First-principles data

r2SCAN gives ordered Mg0.8Zn0.2O (I4/mmm) a V/N of 9 A^3/atom.

PBEsol gives Fr2AsCl5 (I4mm) a harmonic average of the effective mass of holes over crystal directions of 2.655 mₑ, a modulus of rigidity (Hill average) of 5.26 GPa, a Hill Young's modulus E_H of 13.46 GPa, a C11 of 15.39 GPa and a C12 of 6.19 GPa.

PBEsol gives PdNi2Sn4 (R-3m) (under an applied pressure of 16 GPa) a V/N of 17 A^3/atom.

r2SCAN predicts that MgSc2Se4 (I-42m) has a CBM effective mass of 1.44 mₑ.

HISS+SOC gives Ru2AuGa4 (I4/mmm) an average DOS within approximately ±0.2 eV of the Fermi level of 0.297 states/eV per atom.

MS-PBEl gives ordered LiNbSe1.5S0.5 (P3m1) a V/N of 18 A^3/atom.

PET-MAD-S 1.6+D3(BJ) (machine-learned potential) gives AgCuGa2Se4 (I-42m) (remark: without LO-TO splitting) an ω_max(Γ) of 254 cm⁻¹.

r2SCAN+SOC gives AgSb (Amm2) an average DOS within approximately ±0.2 eV of the Fermi level of 0.461 states/eV per atom.

HSE06 gives CaZn2AlSi (I-4m2) a lowest ω_opt(Γ) (< 0 if imaginary) of 100.4 cm⁻¹.

HSE06 predicts that GaAl2BAs4 (P3m1) (lattice parameters set to GaAl2BP4 values) has a mean distance to the closest neighbouring atom of 2.229 angstrom and an average distance from the As site to the atoms in its nearest-neighbour shell of 2.276 angstrom.

r2SCAN predicts that NbRh2Hg (I4/mmm) (-2% (001) biaxial strain) has a (001) out-of-plane strain of 2.499 %.

r2SCAN predicts that Ti2Co (I4/mcm) has a lowest ω_opt(Γ) (< 0 if imaginary) of 137.6 cm⁻¹.

r2SCAN+SOC predicts that In4AuCu (I422) has a V/N of 21 A^3/atom.

r2SCAN predicts that KHI2 (I4/mcm) (+3% biaxial strain in the (001) plane) has a static k value of 11.

PBEsol predicts that Cd3HgSeS2Te (Cm) has a V/N of 28 A^3/atom.

HSE06 predicts that AgLaTe2 (R-3m) has a calculated E_gap of 1.7 eV.

PBEsol gives wolframite-type MgWO4 (+0.8% (001) biaxial strain) a strain energy of 1.068 meV per atom and a direction-averaged in-plane stress σ_ip (positive for tension) of 1.921 GPa.

HSE06 gives NbGa3 (I4/mmm) (+0.8% uniaxial strain along [001]) a lowest ω_opt(Γ) (< 0 if imaginary) of 92.48 cm⁻¹.

PBEsol predicts that CoPtBr6 (R-3) has a modulus of rigidity (Hill average) of 22.51 GPa, a Hill Young's modulus E_H of 56.01 GPa, a C11 of 58.03 GPa, a C12 of 14.46 GPa, a C13 of 29.36 GPa and a C33 of 75.82 GPa.

TM predicts that Sc2HfIr2 (P-3m1) has a formation energy of -0.7 eV/atom.

r2SCAN gives HfPdCuIn (F-43m) (+4.5% (110) biaxial strain) an average DOS within approximately ±0.2 eV of the Fermi level of 0.395 states/eV per atom, an average electron speed at the Fermi level of 5.162 10⁵ m/s, a strain energy of 41.88 meV per atom and a direction-averaged in-plane stress σ_ip (positive for tension) of 8.086 GPa.

HSE12s gives ZrNiAs (P63/mmc) a V/N of 16 A^3/atom.

LDA predicts that Zr4CdSiC2 (P-6m2) has an average DOS within approximately ±0.2 eV of the Fermi level of 0.535 states/eV per atom.

PBEsol gives Ge2SnTe2S2 (Cm) a formation energy of -0.2 eV/atom.